DFT results

## Mo2C (P-31m), (10-10) surface, 13.5 Å film
r2SCAN+SOC results
work function: 4.39 eV
experiment: Mo2C (phase not stated): work function 4.74 eV

## Hf2VSe3Te3 (Cm), sheet, 1 layer
rVV10 results
remark: doubtful
work function: 5.29 eV

## C49 TiSi2(110) slab, 10.2-Å-thick slab
hybrid DFT (HSE06) results
work function: 3.30 eV
experiment: TiSi2 (Fddd): work function 3.95 eV

## Ti2W(010) slab (P21/m, no. 11), 11.2-Å-thick slab
r2SCAN+SOC results
work function: 4.38 eV

## Y2InN(110) slab (Cmcm, no. 63), 10.3-Å-thick slab
HISS results
work function: 3.10 eV

## PuRu (Pm-3m), (110) surface, 11.7 Å film
PBEsol+SOC results
remark: doubtful
work function: 3.33 eV

## Sr2P (Fd-3m), (001) surface, 9.3 Å film
optB88-vdW results
work function: 2.66 eV

## NbW2Mo(110) slab (Fm-3m, no. 225), 6.7-Å-thick slab
DFT (r2SCAN) results
work function: 4.71 eV

## ordered Sb2Se1.5Te1.5(010) slab (Immm, no. 71), 12.1-Å-thick slab
HISS results
work function: 4.36 eV

## Y3Au2Zn3, (010)-oriented film, film thickness ~10 Å, plane indexed on the ordered lattice, Gd replacing the outermost Y atoms
hybrid DFT (HSE06) results
work function: 3.12 eV

## Ag4Zn5, (100)-oriented film, approximately 8 Å thick, {110} in cubic notation, with magnesium replacing the outermost silver
DFT-PBEsol results
work function: 3.71 eV

## BaIr2B2 (I4/mmm), (101) surface, 11.1 Å film
DFT-PBEsol results
work function: 4.42 eV

## CaAg2Ga2(100) slab (P4/nmm, no. 129), 8.6-Å-thick slab
DFT-PBEsol results
work function: 3.91 eV

## RhPt2Cu8(100) slab (C2/m, no. 12), 12.7-Å-thick slab
DFT-PBEsol results
work function: 5.19 eV

## Mo4Cr5(110) slab (I4/mmm, no. 139), 18.9-Å-thick slab
MS1 results
work function: 4.66 eV

## TiCoAs(010) slab (Pnma, no. 62), 5.5-Å-thick slab
r2SCAN+rVV10 results
work function: 4.41 eV

## NiSe2 (P-3m1, no. 164), ultrathin sheet, N = 2 layers
HSE06+D3(BJ) results
remark: doubtful: this k-mesh is coarse for a metal
work function: 4.96 eV

## HfSeTe, neutral Se vacancy (site 2 of 3) in a sheet, 27-atom cell
DFT-PBEsol results
remark: doubtful
work function: 4.55 eV

## Sc3SnO(100) slab (P4/mbm, no. 127), 6.2-Å-thick slab
DFT-PBEsol results
remark: doubtful: this method may have relaxed the cell to another structure than the given one
work function: 2.86 eV

## ordered Hf0.5Zr0.5S1.25Te0.75, chlorine-for-sulfur substitution (site 3 of 5) in a sheet, 1/15 substitution
DFT-PBEsol results
work function: 4.89 eV

## Pd4Cu5(010) slab (Immm, no. 71), 8.0-Å-thick slab
HISS results
work function: 4.69 eV

## La3GeN, (100)-oriented film, thickness: approx. 10 Å, indexing: ordered cell
DFT-PBEsol results
work function: 2.07 eV

## ZrIn2(001) slab (I41/amd, no. 141), 20.3-Å-thick slab
MVS results
work function: 3.87 eV

## BaPd2Au(11-20) slab (R-3m, no. 166), 9.2-Å-thick slab
r2SCAN+SOC results
work function: 3.55 eV

## Sr2CaAu(001) slab (Pnma, no. 62), 10.7-Å-thick slab
hybrid DFT (HSE06) results
work function: 2.54 eV

## VMo, (001)-oriented film, approximately 12 Å thick, {100} in cubic notation, with tungsten replacing the outermost molybdenum
hybrid DFT (HSE06) results
work function: 4.35 eV

## IrGaGe2(110) slab (Cmcm, no. 63), 10.7-Å-thick slab
WC results
work function: 4.47 eV

## Pt2NiCu3(100) slab (C2/m, no. 12), 11.7-Å-thick slab
DFT (r2SCAN) results
work function: 4.81 eV

## MoNi2, (001) film, about 8 Å thick ({0001} on the underlying hexagonal axes), with Cu for the outermost Ni
DFT-PBEsol results
work function: 4.87 eV

## SrCuCo2F8(010) slab (Cmmm, no. 65), 10.8-Å-thick slab
DFT (r2SCAN) results
work function: 5.67 eV

## Ti2MoFe(110) slab (P4/mmm, no. 123), 8.5-Å-thick slab
optPBE-vdW results
work function: 4.50 eV

## ordered Hf0.5Zr0.5TaSi(100) slab (I4mm, no. 107), 5.7-Å-thick slab
DFT-PBEsol results
work function: 4.07 eV